Calculated properties

Task: estimate the r²SCAN result for ZrCoSn in Pnma.
Answer: nearest-neighbour Co–Sn distance 2.54 Å and nearest-neighbour Zr–Co distance 2.68 Å